Calculated properties

At the a learned potential, on slabs that it relaxed and DFT didn't level, LaBi7S12 (space group P21/m) (face: (2 0 -1)) shows an area-weighted surface energy of the Wulff shape (MLIP-relaxed slabs, no DFT relaxation) of 0.45 J/m², a fractional contribution of the dominant facet family to the Wulff surface area, using MLFF-relaxed rather than DFT-relaxed slabs of 35 %, a flatness of the equilibrium crystal shape from slabs relaxed with a machine-learning potential rather than DFT of 1.46, an elongation of the equilibrium crystal shape from slabs relaxed with a machine-learned potential rather than DFT of 1.16, an equilibrium morphology sphericity (slabs optimised by ML potential, not by DFT) of 0.89 and an area fraction of {20−1} facets in the Wulff shape (MLIP-relaxed slabs, no DFT relaxation) of 9 %.
At the HSE06 level, Sr3Ga3Sn2TaO14 (space group P321) shows a formation energy of -2.3 eV atom⁻¹.